According to r2SCAN+U, cubic strontium manganite has a Pugh's ratio B/G of 1.47, a longitudinal sound velocity vL of 7.90 km/s, a speed of sound (transverse waves) of 4.72 km/s, an average sound velocity of 5.22 km/s, a θ_Debye of 700 K and a minimum lattice thermal conductivity κ_min of 2.0 W/(m K).
According to r2SCAN, Zr3Cu3O (Fd-3m) has a real part of the dielectric constant at a wavelength of 633 nm of -5.4 and an ε″(633 nm) of 20.
At the r2SCAN level, MgTaPt6 (P4/mmm) shows a calculated VBM–CBM gap of 0.0 eV.
According to r2SCAN, Hf1 Mn1 Ru1 Zr1 (P4mm) has a real part of the dielectric constant at a wavelength of 633 nm of 2.4 and an ε″(633 nm) of 19.
At the r2SCAN+rVV10 shifted to the HSE06 gap level, Br1 I1 Sc1 (P2_1/m) shows a calculated absorption onset relative to the band gap of 0.01 eV, a photon energy hν at the 10 per micron onset of direct absorption of 0.67 eV, a direct optical absorption coefficient α at λ = 589 nm of 29 per μm and a η_max of an ideal 0.5 μm thick solar cell (direct transitions only) of 20.9 %.
At the r2SCAN+U level, K2GaNp3O12 (P-1) shows a magnetization M of 0.0 μB per atom.
According to r2SCAN+U+rVV10, Br6 Li1 Mn1 Tl2 (P2_1/c) has a magnetization M of 0.4 μB per atom.
At the r2SCAN+SOC level, Ba1 Te4 Y2 (Pnma) shows a r²SCAN bandgap including SOC of 0.91 eV.
At the r2SCAN level, Eu2 K1 Mo1 O6 (C2/m) shows a calculated VBM–CBM gap of 0.0 eV.
According to r2SCAN, Ba1 In5 Pd1 (P4/mmm) has an avg. Bader charge (Ba) of 1.03 e, an avg. Bader charge (Pd) of -0.87 e and an avg. Bader charge (In) of -0.03 e.
At the r2SCAN+rVV10 level, 121Sb Mössbauer spectroscopy of La1 Sb4 Sc1 Y2 (P2/m) shows a mean IS (vs. InSb) of 1.26 mm/s.
At the r2SCAN+U level, Cr1 O6 Sc1 Te1 (P-31c) shows an in-plane (ab) electron effective mass of 1.3 m₀ and a me* along c of 1.1 m₀.
According to r2SCAN, As4 Rh4 Sc3 (Immm) has a density of states at the Fermi level of 0.39 per eV per atom.
According to r2SCAN, Ag2 Cd1 Ga2 S8 Zn3 (P1) has a 4d-projected electron count per Ag site in the occupied bands of 9.8, a DOS-weighted average of E − E_VBM over occupied Ag 4d states of -2.58 eV, a 4d-projected electron count per Cd site in the occupied bands of 10, a DOS-weighted average of E − E_VBM over occupied Cd 4d states of -7.96 eV, a 3d-projected electron count per Zn site in the occupied bands of 10 and a DOS-weighted average of E − E_VBM over occupied Zn 3d states of -6.37 eV.
According to r2SCAN+U, Fe1 Mn1 O5 Y1 (Pbam) has an E_hull of 0.0 meV per atom and a density ρ of 5.25 g cm⁻³.
At the r2SCAN level, ordered Hf0.5Ti2.5Zn2 (P4/mmm) shows a 400–700 nm absorption cross section per volume of a sphere in water in the small-particle limit of 17 μm²/μm³ and a 700–1350 nm absorption cross section per volume of a sphere in water in the small-particle limit of 4.6 μm²/μm³.